First-principles data

| crystal | space group | system | method | remark | result |
|---|---|---|---|---|---|
| YZn3Al2 | P6/mmm, #191 | - | HSE06 hybrid DFT | - | elastic tensor component C33 160.8 GPa; elastic tensor component C44 30.92 GPa; polycrystalline Poisson's ratio ν (Hill average) 0.280; v_L (polycrystal) 4.760 km/s; polycrystalline shear wave velocity 2.631 km/s; θ_D from elastic constants 333.6 K |
| BiAlPAs | P-4m2, #115 | - | SCAN | - | DOS near E_F (about ±0.2 eV) 0.169 states/eV per atom |
| Mg4Au4GaHg3 | P-43m, #215 | - | HSE06 hybrid DFT | doubtful | DOS near E_F (about ±0.4 eV) 0.385 states/eV per atom |
| CsRb2ReO4 | I-4, #82 | +2.4% biaxial strain in the (001) plane | HSE06 hybrid DFT | - | calculated minimum direct band gap 3.378 eV; strain energy per atom 3.488 meV atom⁻¹; mean in-plane normal stress in the tension-positive convention 1.013 GPa |
| Zn2PbO4 | Fd-3m, #227 | - | SevenNet-0 (machine-learned potential) | - | bulk modulus 133 GPa |
| LiO8 | P-1 | - | rVV10 | - | unit cell dimension a 4.106 angstrom; b lattice parameter 4.956 angstrom; lattice parameter c 4.978 angstrom; ρ_calc 2.422 g/cc; average nearest-neighbor distance 1.339 angstrom |
| InAuZrCl6 | P3m1, #156 | - | SCAN | doubtful: the cell and its end members may not have kept one structure | formation energy referenced to the P-3m1 phases of In2ZrCl6 and Au2ZrCl6 -2.688 meV atom⁻¹ |
| CuAu2BiIn | P3m1, #156 | - | HSE06 hybrid DFT | - | softest optical mode frequency at q = 0 (negative if unstable) 36.54 cm-1 |